Simulation summary

ZnTe (P63mc, No. 186), (10-10) face, 11.1 Å film by DFT (PBEsol) → ionization potential 5.1 eV; vs experiment: ZnTe (cubic): ionisation energy 5.76 eV (298 K, photoelectric threshold)
TeO2, (001) surface slab, about 9 Å thick, with Si for the outermost Te by HSE06@PBE → theoretical lowest direct bandgap 4.980 eV
Mo3S5Se (Cm, No. 8) by PET-OMat-S+D3(BJ) (machine-learned potential) → atomic volume 18 Å3/atom
Ag2CO3 (P21/m), (001) surface, 15.0 Å film by r2SCAN meta-GGA → theoretical lowest direct bandgap 1.175 eV
ordered K0.5Rb0.5Au (Fm-3m, No. 225), (110) face, 8.7 Å film by r2SCAN+rVV10 → ionization potential 3.8 eV
Al2Ru4NbTi (R-3m, No. 166), (10-10) face, 6.2 Å film by PET-OMat-S (machine-learned potential) → surface energy per unit area 2.7 J m-2
InAg2La (Fm-3m, No. 225) by r2SCAN meta-GGA → density of states within about 0.4 eV of the Fermi energy 0.411 states/eV per atom
MoWS2Te2 (P3m1, No. 156), As on the Te site (As(Te)) (site 1 of 4), 1 in 12 by PBE+D3(BJ) → energy of substitution 0.2 eV
Heusler SnMnNi2 (Fm-3m, No. 225), (110) face, 8.4 Å film by DFT (PBEsol) → mean nearest-neighbour (NN) spacing 2.504 Å, film thickness (nucleus to nucleus) 6.908 Å, shortest nearest-neighbor distance 2.453 Å
ZnSiN2 (R3m, No. 160) by PBE0@PBE → theoretical band-gap energy 2.7 eV
HfSe2, 2D slab, under -0.8% of biaxial strain in its plane by HSE06 hybrid DFT → CBM depth below vacuum 4.8 eV
α-Ge3N4, neutral N monovacancy (V(N)) (site 3 of 4), 28-atom cell, Ge-rich by r2SCAN+rVV10 (remark: doubtful: it includes the strain energy of another functional's geometry) → E_form 2.8 eV